Formula	Case	Functional	Remark	Solution energy of niobium for host + monoclinic NbON → Nb-doped host + monoclinic HfO2 [eV per Nb]	Magnitude of the doping-induced change in the vacuum-level step [eV]
slab model of the orthorhombic Pca21 HfO2 (100) surface (free-standing, 6 cation layers)	polar axis c, 1×2 cell, bare, doped with 1 Nb for Hf and 1 N for O per 51 Å² cell, dopants in the middle layers	r2SCAN on r2SCAN+rVV10 geometries	not checked against measurements; the doped film is only metastable	0.511	0.12